Simulation summary

Task: estimate the r2SCAN+SOC result for neutral Sc$_\text{Pd}$ (14-fold site) in Sc$_5$RhPd$_4$ (P4/mmm, #123) (40-atom host supercell).
Answer: DOS near E$_F$ (about ±0.4 eV) 0.685 states/eV per atom

Q: What does HSE06 hybrid DFT give for Cl$_\text{Se}$ in K$_2$Sc$_2$Bi$_2$Se (I4/mmm, #139) (site fraction 1/5)?
A: The DOS near E$_F$ (about ±0.4 eV) is 0.147 states/eV per atom.